[PET-MAD corrected by r²SCAN, by classical dynamics] Cu₅TeS₂ (No. 36), element: Cu, temperature: 600, vacancies: 0: log tracer diffusion coefficient of Cu (or its upper limit) at 600 K in the perfect crystal = -5.17 log₁₀ of cm²/s, activation energy of Cu's diffusion in the perfect crystal, in dynamics under a potential corrected by DFT = 0.23 eV
[HSE06 with spin-orbit coupling] cubic antiperovskite Sr₃SnO: computed band gap = 0.00 eV
[DFT-r2SCAN] Mg11GaSe8S4 (P1), (100) surface: surface energy = 0.53 J/m²
[DFT-HSE06] Na₂BaMg(PO₄)₂ (No. 147): computed least direct gap = 7.37 eV
[DFT-HSE06] BaBe₂N₂ (No. 140): computed least direct gap = 2.38 eV, computed band gap with spin-orbit coupling = 2.32 eV
[DFT-r2SCAN] Ga₂Ti₃O₈ (No. 166): bulk modulus = 127 GPa
[DFT-r2SCAN] La₄Ga₂O(1 0 3) (No. 139): surface energy = 0.79 J/m²
[r²SCAN+U] Cs₂MnAs₂O₆ (No. 4): formation energy = -1.82 eV per atom
[r²SCAN+rVV10] scheelite SrWO4 (I41/a), (001) surface: semilocal electron affinity = 2.64 eV, semilocal ionisation energy = 7.58 eV
[DFT-r2SCAN] Pd₂AlGe(0 0 1) (No. 4): surface energy = 1.02 J/m²
[DFT-r2SCAN] Rh₃In₅SiTe(1 0 0) (No. 42): adsorption energy of whole CO2 in r2SCAN = -0.26 eV
[DFT-HSE06] LuBiMg₂O₆ (No. 146): computed least direct gap = 3.39 eV
[DFT-r2SCAN] ceria (ceric oxide) (No. 225): energy of a vacancy of O in a face = 3.22 eV
[DFT-r2SCAN] Y4Zr3O12 (P-1), (111) surface: surface energy = 0.99 J/m²
[DFT-PBEsol] Ca2Ru2Al2B (I4/mmm): volume = 18.9 Å³ per atom
[DFT-r2SCAN] Ta₂CS (No. 194): shear modulus = 94 GPa, Young's modulus = 244 GPa
[DFT-r2SCAN] Ag3TaTe3Se (Pmn21): volume = 30.8 Å³ per atom
[DFT-HSE06] CaHgMo2O8 (I-4): computed least direct gap = 3.36 eV, computed band gap with spin-orbit coupling = 3.24 eV
[DFT-r2SCAN] BeMoN₂(101̄1) (No. 160) (remark: may be polar): surface energy = 2.43 J/m²
[DFT-PBEsol] Ti2WNi (Fm-3m), (331) surface, no spin: surface energy = 2.72 J/m²
[RPBE] beta-FeB (Pnma), (210) surface: adsorption energy of whole N2 in RPBE = -0.17 eV
[DFT-HSE06] LiSrP (P4/nmm): computed band gap = 1.53 eV
[DFT-r2SCAN] LaTa₂O₆(011̄5) (No. 155): surface energy = 1.22 J/m²
[r²SCAN+rVV10] HgSc₂SnS₆ (No. 141): formation energy = -1.27 eV per atom